| Compound | Symmetry | System | Theory | Remark | Result |
|---|---|---|---|---|---|
| hexagonal scandium gallium aluminum oxide Sc2GaAlO6 | P-6m2, hexagonal | -2.25% uniaxial deformation along [1-100], cell otherwise fixed | GGA-PBEsol | - | mean electron effective mass 0.56 electron masses |
| rhombohedral potassium cadmium phosphide K4CdP2 | R-3m, rhombohedral | +3% uniaxial deformation along [0001], cell otherwise fixed | revPBE+D3(BJ) | - | energy relative to the unstrained cell 3.691 meV/atom; uniaxial stress, positive in tension 1.183 GPa |
| trigonal Al2As2GaP | P3m1, trigonal | -0.5% uniaxial strain parallel to [0001] | GGA-PBEsol | - | mean transverse strain 0.102 % |
| TaNbP2 | P3m1 | - | rSCAN | doubtful | density of states within about 0.2 eV of the Fermi level 0.410 states/eV per atom |
| AlInGa6Sb8 | F-43m | at 1.5 GPa | r²SCAN | - | volume 28.9 Å³ per atom |
| TaAg3 | Pm-3m | - | MACE-MPA-0 (machine-learned potential) | - | shear modulus (Hill average) 33.13 GPa; Young's modulus (Hill average) 90.74 GPa; elastic constant C11 137.0 GPa; elastic constant C12 105.5 GPa; elastic constant C44 54.22 GPa; Poisson's ratio (Hill average) 0.370 |
| Sr4RhVO8 | P4/mmm | - | r²SCAN | - | net magnetic moment 0.00 μB per atom |
| tetragonal lanthanum iron aluminum oxide La3FeAl2O9 | P4/mmm, tetragonal | - | GGA-PBEsol | - | lattice constant a 3.773 Å; lattice constant c 11.39 Å; density 6.870 g/cm³; mean distance to the nearest neighbour 2.041 Å |
| TaMoGeSi3 | P4mm | - | r²SCAN | - | theoretical band gap 0.00 eV |
| orthorhombic Al4As3P | Pmm2, orthorhombic | -2.4% (001) biaxial strain | r²SCAN | doubtful | hole mass (harmonic mean over directions) 0.418 m_e |
| orthorhombic intermetallic Sm6Co2Sn | Immm, orthorhombic | - | GGA-PBE | - | volume 26.8 Å³ per atom |
| monoclinic scandium gallium aluminum nitride ScGaAl2N4 | Pm, monoclinic | - | PET-MAD-S 1.6 (machine-learned potential) | - | bulk modulus 182 GPa |
| ilmenite-type ZnGeO3 | R-3 | - | PET-MAD-S 1.6 (machine-learned potential) | - | volume 9.9 Å³ per atom |
| cubic cobalt nickel silicide CoNiSi | F-43m, cubic | - | GGA-PBE | - | density of states at the Fermi level 1.799 states/eV per atom; mean Fermi velocity 1.639 10⁵ m/s; spin polarisation near the Fermi level -68.99 %; largest spin moment on one atom 1.246 μB |
| BiSbSe3 | - | sheet, +1% biaxial strain in its plane | GGA-PBEsol | - | mean distance to the nearest neighbour 2.853 Å; height between the outermost atoms 6.844 Å; shortest distance from Se to its first shell of neighbours 2.797 Å; longest distance from Se to its first shell of neighbours 3.053 Å |
| trigonal platinum nickel telluride PtNiTe2 | P-3m1, trigonal | -0.75% uniaxial strain parallel to [1-100] | DFT-LDA | - | density of states within about 0.2 eV of the Fermi level 0.639 states/eV per atom |